Computed values

Task: estimate the r2SCAN+rVV10 result for a (100)-oriented ordered Cd0.25Zn0.75Se surface (Amm2, no. 38) (outermost layer Zn2Se2, subsurface CdZnSe2, from the bulk band edges).
Answer: VBM depth below vacuum 5.90 eV

Q: What does r2SCAN+rVV10 give for the (001) surface of MgZnSn2As4 (I-4) (ending in half a plane of As over ZnSn, from the bulk band edges)?
A: The conduction band minimum below the vacuum level is 4.60 eV.

Task: estimate the PBE0 result for an Al_La-N_O pair in hexagonal lanthanum oxide (P-3m1, no. 164).
Answer: metastable double donor level (2+/+) above E_v 2.70 eV

Q: What does r2SCAN with HSE06 band edges give for the point defect V_Na in NaCaSiO3(OH) (P21, no. 4) (remark: further charges may be stable)?
A: The unpaired electron count at charge 0 is 1 and the unpaired electron count at charge -1 is 0.00.